{"formula": "Al3CsO21Se8", "sg": "P-62c, hexagonal", "xc": "r²SCAN+SOC", "E_g (r2SCAN+SOC) [eV]": 3.92}